First-principles data

The reaction Ru(tmm)(CO)3 → Ru(CO)3* + tmm* (Ru(tmm)(CO)3 = tricarbonyl(trimethylenemethane)ruthenium) at a full inhibitor layer of aniline (bound by aniline → C6H6N* + ½ H2; 5.4 per nm²) on bare Cu(111) (1.48 nm² cell, gas at 10 Pa) was studied in transition-state theory on optB88-vdW//r2SCAN+rVV10 (remark: not checked against measurements; a structure isn't fully relaxed; a surface atom is drawn up, over an unknown barrier; from a constrained structure, not a true saddle; its electronic state is in doubt; with estimated vibrations), where its Arrhenius activation energy of the reaction from the adsorbed state (250 °C) equals 3.23 eV, its log10 of the rate constant of the reaction from the adsorbed state in s⁻¹ (250 °C) equals -17.9 and its log10 of the reaction probability per collision (250 °C) equals -32.1.